SnCd$_{5}$S$_{5}$Se (Cm, No. 8), on the lattice of Cd5ZnS5Se; DFT-r2SCAN; average nearest-neighbor distance 2.532 Å; ⟨d⟩ from the Sn site to its 4 NNs 2.731 Å
GeBi$_{2}$Te$_{4}$ (I$\bar{4}$m2, No. 119); GFN1-xTB (tight binding); lowest optical-branch frequency at the BZ center (negative for an imaginary mode) -187.6 cm-1
TaW3S5Se3 (Cm), -2% biaxial strain in the (100) plane; rev-vdW-DF2; mean atomic volume 19 Å³ per atom
zinc-blende CdSe (F-43m), +2.4% biaxial strain in the (110) plane; evGW0@r2SCAN; calculated energy band gap 1.4 eV [measured: unstrained CdSe (zincblende, F-43m): band gap 1.7 eV (300 K)]
SnCoMg$_{2}$ (P6$_{3}$/mmc, No. 194); MS-PBEl (remark: doubtful: it includes the strain energy of another functional's geometry); heat of formation -0.1 eV per atom
NaHSe (P4mm, No. 99); rev-vdW-DF2; average electron effective mass 0.34 m_e
L12 Pd$_{3}$Ti, +2.4% biaxial strain in the (111) plane; mBEEF; calculated energy band gap 0.0 eV
RhCsSe$_{2}$ (R$\bar{3}$m, No. 166); rSCAN; calculated minimum direct band gap 1.206 eV
Cu2Ge2SSe3 (Cmmm); DFT-r2SCAN; lattice parameter a 7.542 Å; b-axis lattice constant 10.33 Å; cell parameter along the c axis 3.771 Å; theoretical density 6.119 g/cm3; average nearest-neighbor distance 2.567 Å
AlHf$_{3}$C (Cmcm, No. 63); r2SCAN+SOC (remark: doubtful: it includes the strain energy of another functional's geometry); heat of formation -0.7 eV per atom
InCaSeS (R3m, No. 160); DFT-r2SCAN; heat of formation -1.3 eV per atom
Al3B3Sb4As2 (P3m1), -2.4% biaxial strain in the (0001) plane; DFT-HSE06; calculated energy band gap 0.0 eV
Ag$_{5}$Pd$_{4}$ (C2/m, No. 12), -0.75% biaxial strain in the (001) plane; DFT-PBEsol; calculated energy band gap 0.0 eV
Co$_{3}$ScB$_{2}$ (P6/mmm, No. 191), +2.25% shear strain between [11-20] and [0001]; TPSS; average DOS within approximately ±0.2 eV of the Fermi level 0.515 states/eV per atom
Na2CdGeSe3Te (Cm); DFT-r2SCAN; heat of formation -0.8 eV per atom
Ru$_{6}$ZrSi$_{5}$ (Cmmm, No. 65); mBEEF (remark: doubtful: it includes the strain energy of another functional's geometry); heat of formation -0.7 eV per atom